DFT results

Si(001)-2×1 surface without adsorbates, band of the wag of SiH2 bonded to two Ge (one mode per cell) at the reacting site after the step SiH2(g) → SiH2* (at neighbouring atoms of two dimers in one row (bare Ge and bare Ge)), cell area 2.4 nm²
functional: GGA-PBEsol
remark: not checked against measurements; the product may have lower forms
IR band intensity per simulation cell (electric field along the surface normal): 0.1 km/mol